Simulation summary

Compound & Space group & Theory & Remark & Formation energy referenced to the Pm-3m phases of CsPbBr3 and CsPbCl3 [meV/atom] \\
\hline
PbCsBrCl2 perovskite & #123 & GGA-PBE & doubtful: the cell and its end members may not have kept one structure & 1.710 \\
tetragonal PbCsBr2Cl & #123 & r²SCAN+D3(BJ) & doubtful: it includes the strain energy of another functional's geometry & 1.105 \\